{"formula": "melt-quenched amorphous InGaZnO₄ (quench rate 3 K/ps)", "case": "O atom (bonded to 1 In, 2 Ga and 1 Zn at 1.90 to 2.39 Å), quenched sample no. 8, free of defects", "xc": "r2SCAN meta-GGA", "remark": "such values missed their lab check; a learned potential made the glass", "electric quadrupole coupling constant C_Q of the O-17 nucleus [MHz]": -2.02, "asymmetry parameter of the nuclear quadrupole interaction": 0.71}